Formula	Symmetry	System	Functional	Remark	Result
ThHf2Se6	P-31m, No. 162	-	r2SCAN+rVV10	-	ρ 7.02 g cm⁻³; signed distance to the hull of all other phases (positive above) 81 meV per atom; E_coh 5.62 eV atom⁻¹
Ag14Co17Mn4O42	P3	-	r2SCAN+U+rVV10	-	ΔH_f -1.0 eV atom⁻¹
Th2NiPtSn2	P-4m2, No. 115	(001) facet	r2SCAN+rVV10	about 0.3 eV more on a face of like energy	depth of the valence band maximum below the vacuum level in semilocal DFT 4.06 eV; χ (semilocal DFT) 3.60 eV
SnB4O7	Cc, No. 9	-	DFT-HSE06	-	calculated smallest direct gap 4.56 eV
CsAg2VSeS3	Ama2, No. 40	-	r2SCAN+rVV10	-	volume 27 Å³ per atom
Cu(N2)(AsF6)	P21/c	-	r2SCAN+rVV10	-	magnetization M 0.0 μB/atom
Co4Ga	P-1, No. 2	-	DFT-r2SCAN	-	ρ 8.90 g cm⁻³; signed distance to the hull of all other phases (positive above) 52 meV per atom; E_coh 4.37 eV atom⁻¹; electronic density of states at the Fermi level N(E_F) 0.69 per eV per atom
TaTe2	I4/mmm	-	DFT-r2SCAN	-	rigidity modulus 21 GPa; Young's modulus 54 GPa
Na2Mg5Al18O32F2	R3m, No. 160	-	DFT-r2SCAN	-	magnetization M 0.0 μB/atom
MgSe2	Pnnm, No. 58	-	DD-r2SCANH with spin-orbit coupling	-	lowest direct band-to-band transition energy minus band gap in DD-r2SCANH 0.13 eV
Ba3Ir2O9	P-3m1, No. 164	-	DFT-r2SCAN	-	ΔH_f -1.9 eV atom⁻¹
Cs2HfO3	Cmcm	(311) surface	DFT-r2SCAN	-	γ_surf 0.5 J m-2